DFT results

Crystal & Symmetry & System & experiment & Method & Result \\
\hline
chromium monosilicide & P4/nmm & (110) surface plane, d$_{slab}$ = 10.6 Å & bulk CrSi (P213): band gap = 0 eV (metallic, no gap) & DFT-LDA & calculated band gap E$_g$ 0.0 eV \\
PbCd$_5$S$_6$ & C2/m & - & - & HSE & density ρ 6.258 g/cm³; mean NN distance 2.684 Å; unit-cell parameter a 6.778 Å; unit-cell parameter b 11.77 Å; unit-cell edge length c 6.775 Å; conventional-cell β 109.2 degrees \\
Zn$_4$Y$_2$Mg & C2/m & - & - & r2SCAN+D3(BJ)-ATM & density of states N(E) averaged over approximately E$_F$ ± 0.4 eV 0.516 states/eV per atom \\
Ge3As2P & C2/m & - & - & DFT-LDA & calculated band gap E$_g$ 0.4 eV \\